We ran GGA-PBEsol on a MnFe2(001) slab [Fmmm] (t_film = 17.8 Å) and found that its electronic density of states near the Fermi level (within about 0.2 eV) is 1.236 states/eV per atom, its spin polarization ratio near the Fermi energy is 35.50 % and its largest single-site spin moment (m_max) is 2.202 Bohr magnetons. When TiCrN2 [P4/mmm] is calculated with GGA-PBE, the electronic density of states near the Fermi level (within about 0.2 eV) is 0.350 states/eV per atom, the avg. Fermi velocity v_F is 5.357 10⁵ m/s, the spin polarization ratio near the Fermi energy is -10.66 % and the largest single-site spin moment (m_max) is 2.142 Bohr magnetons. We ran LDA on Zr2Rh [I4/mcm] and found that its electronic density of states near the Fermi level (within about 0.2 eV) is 1.369 states/eV per atom. We ran GGA-PBEsol on HfZrN2 [P4/mmm] and found that its electronic density of states near the Fermi level (within about 0.2 eV) is 0.310 states/eV per atom and its avg. Fermi velocity v_F is 10.17 10⁵ m/s. We ran GGA-PBE on the (100) surface of RuCoNi [P21/m] (8.7 Å film) and found that its electronic density of states near the Fermi level (within about 0.2 eV) is 1.577 states/eV per atom, its spin polarization ratio near the Fermi energy is -17.75 % and its largest single-site spin moment (m_max) is 1.435 Bohr magnetons. We ran GGA-PBE on the (0001) surface of HfSn2 [P6222] (12.8 Å film) and found that its electronic density of states near the Fermi level (within about 0.2 eV) is 0.614 states/eV per atom. When the (100) surface of tetragonal YC2 [I4/mmm] (3.6 Å film) is calculated with GGA-PBEsol (remark: doubtful), the electronic density of states near the Fermi level (within about 0.2 eV) is 0.325 states/eV per atom. When TiPtSi2 [Pmn21] is calculated with LDA, the electronic density of states near the Fermi level (within about 0.2 eV) is 0.431 states/eV per atom.